Calculated properties

formula & symmetry & functional & result \\
\hline
Ti3GaAl2 & Cmmm & r2SCAN & Ga–Al nearest-neighbor distance 2.78 Å; Ti–Ga nearest-neighbor distance 2.79 Å; nearest-neighbour Al–Al distance 2.80 Å; nearest-neighbour Ti–Ti distance 2.80 Å \\
RuIr$_2$ & #71 & r2SCAN & nearest-neighbour Ir–Ir distance 2.68 Å; Ru–Ir nearest-neighbor distance 2.70 Å \\
Ca3NiSi2 & Pnma & r2SCAN & Ni–Si nearest-neighbor distance 2.32 Å; Ca–Si nearest-neighbor distance 2.92 Å; Ca–Ni nearest-neighbor distance 2.95 Å \\
PrCuIn & #189 & r2SCAN & Cu–In nearest-neighbor distance 2.79 Å; Pr–Cu nearest-neighbor distance 3.09 Å \\
BaIrOsO$_6$ & #74 & r2SCAN & Os–O nearest-neighbor distance 1.86 Å; Ir–O nearest-neighbor distance 1.94 Å; Ba–O nearest-neighbor distance 2.91 Å \\
ScRh2In & P4/mmm & r2SCAN & Rh–In nearest-neighbor distance 2.77 Å; Sc–Rh nearest-neighbor distance 2.77 Å \\
SrRuO$_3$ (SRO) & #65 & r2SCAN & Ru–O nearest-neighbor distance 1.95 Å; Sr–O nearest-neighbor distance 2.51 Å \\
Ca$_2$InSi & #11 & r2SCAN & In–Si nearest-neighbor distance 2.71 Å; Ca–Si nearest-neighbor distance 3.15 Å \\
Ti$_2$PdCu$_3$ & #15 & r2SCAN & nearest-neighbour Cu–Cu distance 2.40 Å; Pd–Cu nearest-neighbor distance 2.54 Å; nearest-neighbour Ti–Ti distance 2.55 Å \\
Mg$_2$Al$_2$Se$_4$S & #164 & r²SCAN+rVV10 & Al–Se nearest-neighbor distance 2.28 Å; Mg–Se nearest-neighbor distance 2.64 Å; Mg–S nearest-neighbor distance 2.66 Å \\
Na$_4$Mn$_3$CrSe$_8$ & #166 & r2SCAN & Cr–Se nearest-neighbor distance 2.57 Å; Mn–Se nearest-neighbor distance 2.61 Å; Na–Se nearest-neighbor distance 2.96 Å \\
ScAuGa$_5$ & #123 & r2SCAN & Au–Ga nearest-neighbor distance 2.63 Å; nearest-neighbour Ga–Ga distance 2.86 Å; Sc–Ga nearest-neighbor distance 2.86 Å \\